With PBEsol, we obtain for Cs2MgSiTe4 (space group I-42m, #121) a mean electron mass of 0.44 electron masses.

Calculations on indium phosphate (space group I-4, #82) with WC yield a mean electron mass of 0.84 electron masses.

With HSE06, we obtain for K3SbTe3 (space group R3m, #160) a mean electron mass of 0.62 electron masses.

Calculations on CdGe2O2Br2 (space group C2/m, #12) with rVV10 yield a mean electron mass of 0.47 electron masses.

Calculations on RbH2PO3S (space group Cm) with MS0 yield a mean electron mass of 0.45 electron masses.

Calculations on Cd3Hg2STe4 (space group Imm2, #44) with r2SCAN (remark: doubtful: the gap is so narrow that the bands may be inverted) yield a mean electron mass of 0.04 electron masses.

Calculations on Li2TeSeO6F2 (space group Cm, #8) with PBEsol yield a mean electron mass of 0.79 electron masses.

Calculations on Al5P4As (space group I-4m2, #119) with revTPSS (remark: doubtful) yield a mean electron mass of 0.31 electron masses.

With PBEsol, we obtain for Rb4HI3 (space group Cmmm, #65) (remark: doubtful) a mean electron mass of 0.88 electron masses.

Calculations on KLiBe2As2 (space group P-3m1, #164) with PBEsol yield a mean electron mass of 0.43 electron masses.

With PBEsol, we obtain for Rb3SbF6 (space group R3, #146) a mean electron mass of 1.97 electron masses.

Calculations on FrScTe2 (space group P63/mmc) with SCAN yield a mean electron mass of 0.59 electron masses.

Calculations on BaCaW2O8 (space group I-4) with vdW-DF3-opt2 (remark: doubtful) yield a mean electron mass of 2.08 electron masses.

With LDA, we obtain for CsRbCaBr4 (space group I4mm, #107) a mean electron mass of 0.35 electron masses.

With PBEsol+D3(BJ), we obtain for HgB2C8N8 (space group P-3m1, #164) a mean electron mass of 1.41 electron masses.

With LAK, we obtain for Cd3ZnS2Te2 (space group P3m1, #156) a mean electron mass of 0.16 electron masses.

With AM05, we obtain for Cu4Zn2SiGeSe5S3 (space group P1, #1) a mean electron mass of 0.11 electron masses.

Calculations on CsKTe (space group F-43m) with PBEsol+SOC yield a mean electron mass of 0.31 electron masses.

With HSE06, we obtain for RuSbAs (space group Pmn21, #31) a mean electron mass of 0.59 electron masses.

Calculations on InGa4Sb5 (space group I-4m2, #119) with r2SCAN (remark: doubtful: the gap is so narrow that the bands may be inverted) yield a mean electron mass of 0.02 electron masses.

With PBEsol, we obtain for Cd4Zn3S7 (space group R3m, #160) a mean electron mass of 0.14 electron masses.

With rVV10, we obtain for W4SeS3Te4 (space group Cm) (remark: doubtful) a mean electron mass of 0.58 electron masses.

Calculations on Cd3Zn4Te7 (space group R3m, #160) with HSE06 yield a mean electron mass of 0.11 electron masses.

Calculations on In3Ga2Sb5 (space group I-4m2, #119) with AK13 (remark: doubtful: the gap is so narrow that the bands may be inverted) yield a mean electron mass of 0.02 electron masses.